DFT results

ordered W<sub>0.5</sub>Mo<sub>0.5</sub> (Cmme, orthorhombic), (001)-plane biaxial strain: +0.75% | PBE | density of states within about 0.2 eV of the Fermi level 0.550 states/eV per atom | mean Fermi velocity 7.395 10⁵ m/s | energy relative to the unstrained cell 2.700 meV/atom | mean in-plane stress, positive in tension 3.421 GPa
ruthenium platinum sulfide RuPtS<sub>4</sub> (Cmmm, orthorhombic), under 6 GPa pressure | PBE | density of states within about 0.2 eV of the Fermi level 0.884 states/eV per atom
intermetallic Fe<sub>2</sub>CoPd (R3m, rhombohedral) | PBE | density of states within about 0.2 eV of the Fermi level 0.920 states/eV per atom | mean Fermi velocity 2.769 10⁵ m/s | spin polarisation near the Fermi level -65.39 % | largest spin moment on one atom 2.823 μB
PtPdSi2 (Pmn21) | TPSS | density of states within about 0.2 eV of the Fermi level 0.253 states/eV per atom